{"formula": "TiSi2C3", "sg": "P3m1", "xc": "MS1", "V/N [A^3/atom]": 11.3}
{"formula": "tetragonal Al₃NAs₂", "sg": "I4̄m2, No. 119", "case": "at 8 GPa", "xc": "DFT-r2SCAN", "V/N [A^3/atom]": 16.5}
{"formula": "tetragonal AlScN₂", "sg": "P4/mmm, No. 123", "xc": "PBEsol on HSE06 bands with spin–orbit coupling", "remark": "doubtful: the result may have an error that comes from the set-up or the analysis", "direction-averaged μe at 300 K [cm² V⁻¹ s⁻¹]": 439.2, "electron mobility in the ab plane at 300 K [cm² V⁻¹ s⁻¹]": 627.5, "μn (∥ c, T = 300 K) [cm² V⁻¹ s⁻¹]": 62.65, "average electron mobility μe parallel to the strain plane at 300 K [cm² V⁻¹ s⁻¹]": 627.5, "electron mobility μe normal to the strain plane at 300 K [cm² V⁻¹ s⁻¹]": 62.65}
{"formula": "EuSi2", "sg": "I4/mmm", "xc": "DFT-r2SCAN", "density of states N(E) averaged over approximately EF ± 0.2 eV [states/eV per atom]": 1.385, "mean Fermi velocity ⟨vF⟩ [10⁵ m/s]": 2.019, "spin polarisation in the vicinity of the Fermi level [%]": 72.67, "largest atomic spin magnetic moment [μ_B]": 6.683}